- CsSnI₂Br perovskite (space group P4/mmm): PET-MAD-S 1.6 (machine-learned potential) minimum optical phonon frequency ω_min at the Γ point (imaginary modes negative) 10.88 cm⁻¹
- WMoS2Te2 (space group P-6m2), at 6 GPa: rVV10 minimum optical phonon frequency ω_min at the Γ point (imaginary modes negative) 36.90 cm⁻¹
- hexagonal ZrNbN₂ (space group P6̄m2): SevenNet-l3i5 (machine-learned potential) minimum optical phonon frequency ω_min at the Γ point (imaginary modes negative) 152.3 cm⁻¹
- Li6NBr3 (space group Fm-3m), at 8 GPa: DFT (PBEsol) minimum optical phonon frequency ω_min at the Γ point (imaginary modes negative) -206.2 cm⁻¹